First-principles data

* tetragonal EuLa2S4 (space group I-42d): r²SCAN minimum lanthanum–sulfur bond distance d_min 2.92 Å, minimum europium–sulfur bond distance d_min 2.95 Å
* Ti8NiBi2 (space group C2/m): r²SCAN minimum titanium–nickel bond distance d_min 2.38 Å, nearest-neighbour Ti–Ti distance 2.54 Å, minimum titanium–bismuth bond distance d_min 2.85 Å
* Li4RaP2 (space group R-3m): r²SCAN formation energy -0.89 eV per atom
* BaPd2In3 (space group Cmcm): r²SCAN number of 5p electrons per indium atom in filled states 2.3, centroid of the occupied In 5p PDOS (EF = 0) -2.74 eV
* triclinic AlAgBrCl3 (space group P1): r²SCAN+rVV10 centre of gravity of the occupied Cl 3p states with respect to the top of the valence band -2.53 eV
* monoclinic Pt2Ni8Si (space group C2/m): r²SCAN zz component of the Si electric-field-gradient tensor in its principal axis system 0.58 ×10²¹ V/m², EFG asymmetry parameter η at the Si site 0.86
* orthorhombic CuPt3La4 (space group Pmm2): r²SCAN formation energy -1.00 eV per atom
* Nb12MoO33 (space group P1): r²SCAN mean Nb Bader volume 9.3 Å^3, mean Mo Bader volume 10.4 Å^3, mean O Bader volume 15.1 Å^3